Simulation summary

When SnIn2ZnP4 [#82] is calculated with r2SCAN, without spin-orbit coupling, at 300 K, the electron effective mass for density of states calculations is 0.09 m_e and the hole density-of-states effective mass is 1.24 m_e.